{"compound": "GdPSe2S2", "space_group": "P-1", "method": "r2SCAN+rVV10", "CBM effective mass [m0]": 1.20}
{"compound": "TiZr2Pb3O9", "space_group": "Cm", "method": "DFT-r2SCAN", "CBM effective mass [m0]": 1.70}
{"compound": "Rb2ThAs2O8", "space_group": "P21/c", "method": "DFT-r2SCAN", "CBM effective mass [m0]": 0.56}
{"compound": "Cr2SrBa2O8", "space_group": "P1", "method": "r2SCAN+U", "CBM effective mass [m0]": 13.00}
{"compound": "WNbTiBi5O15", "space_group": "C2", "method": "DFT-r2SCAN", "CBM effective mass [m0]": 1.60}
{"compound": "PdAg4F7", "space_group": "P1", "method": "DFT-r2SCAN", "CBM effective mass [m0]": 4.10}
{"compound": "NaFeS2", "space_group": "C2/m", "method": "r2SCAN+rVV10", "CBM effective mass [m0]": 5.40}
{"compound": "Fe9(PO4)8", "space_group": "P-1", "method": "r2SCAN+U", "CBM effective mass [m0]": 42.00}